Simulation summary

Q: What does HSE06 on r²SCAN geometries give for an O atom (bonded to 2 In and 1 Ga; 3.02 Å from the defect) at interstitial H (charge -1; as a hydroxyl; nearest metals Ga at 2.4 Å, In at 2.6 Å, Ga at 2.7 Å, Zn at 2.8 Å and In at 3.3 Å) in amorphous InGaZnO4 (remark: such values missed their lab check; a learned potential made the glass; it may ionize in a larger cell; metals trap two of the electrons, and in HSE06 such forms are almost never as stable as charge +1)?
A: The quadrupole coupling C_Q of ¹⁷O is 6.29 MHz.